formula & method & remark & result \\
\hline
SiH$_2$ adsorbed on the Ru (10-11) facet & rev-vdW-DF2 & some starts fell apart, so it may be short-lived & q$_{Bader}$(ads) 0.28 e; adsorption-induced work function change at a coverage of one adsorbate per 0.93 nm² -0.18 eV; largest harmonic frequency of the adsorbed species 2121 cm-1 \\
MoO(OH)I2 adsorbed on Mo(111) & rev-vdW-DF2 & - & q$_{Bader}$(ads) -1.75 e; adsorption-induced work function change at a coverage of one adsorbate per 1.2 nm² -0.12 eV; largest harmonic frequency of the adsorbed species 3599 cm-1 \\